Computed values

Al5O3N3 (space group Pmm2, orthorhombic); DFT-r2SCAN (remark: signs depend on the cell's orientation); second harmonic generation (SHG) coefficient d33: 0.70 pm/V; second harmonic generation (SHG) coefficient d31: -0.17 pm/V; second harmonic generation (SHG) coefficient d32: 0.09 pm/V
MgAl4S7 (space group Pmn21); DFT-r2SCAN (remark: signs depend on the cell's orientation); second harmonic generation (SHG) coefficient d33: 0.22 pm/V
wurtzite-derived Mg2PN3; DFT-r2SCAN (remark: signs depend on the cell's orientation); second harmonic generation (SHG) coefficient d33: -0.31 pm/V